First-principles data

At the r2SCAN level, Al1 As2 Br1 Rb2 Zn1 in P3m1 shows a formation energy per atom of -0.93 eV atom⁻¹. According to r2SCAN, Na5 Te1 in Pmmn has a formation energy per atom of -0.42 eV atom⁻¹. According to r2SCAN, Ga1 Na3 O4 V2 in R-3m has a formation energy per atom of -1.90 eV atom⁻¹. According to r2SCAN, In1 Mn3 O6 in Ia-3 has a formation energy per atom of -1.99 eV atom⁻¹. According to r2SCAN, Mg2Cu3Si in P63/mmc has a formation energy per atom of -0.24 eV atom⁻¹. According to r²SCAN+U, Cu1 O2 Pd1 in I4122 has a formation energy per atom of -0.77 eV atom⁻¹. According to r2SCAN, La8BiSe7 in Fm-3m has a formation energy per atom of -2.12 eV atom⁻¹. At the r2SCAN level, B8 Li1 V3 in P6/mmm shows a formation energy per atom of -0.64 eV atom⁻¹. According to r2SCAN, Ba6 Ir1 Pt1 in R3 has a formation energy per atom of -0.41 eV atom⁻¹. According to r²SCAN+rVV10, Cs3In5Cl12 in Im-3m has a formation energy per atom of -1.57 eV atom⁻¹. According to HSE06, Mg1 O10 Ta2 Ti2 in P42/mnm has a formation energy per atom of -3.04 eV atom⁻¹. At the r2SCAN level, H1 S1 Y1 in P-6m2 shows a formation energy per atom of -1.78 eV atom⁻¹.